First-principles data

N<sub>2</sub>O(ads) → N<sub>2</sub>(ads) + O(ads) on MeCp-covered Ru(0001) (1.9 MeCp/nm²), 1.59 nm² cell | rev-vdW-DF2 | N-O distance in the transition state (breaking bond): 1.69 Å | magnitude of the transition state's imaginary frequency (rigid slab): 439 cm-1 | net Bader charge on the adsorbate in the transition state: -1.32 e | zero-point correction to the forward barrier: -0.03 eV